Calculations on *CCOH → *CCO + *H over Ru(10-11) with RPBE//rev-vdW-DF2 (remark: not checked against measurements) yield a ΔE_r (each adsorbed species calculated separately) of -0.74 eV.

Calculations on the reaction CHNH* → CH* + NH* on Al/Sc-terminated Al3Sc(111) with r2SCAN+rVV10//rev-vdW-DF2 (remark: not checked against measurements) yield a ΔE_r (each adsorbed species calculated separately) of -0.95 eV.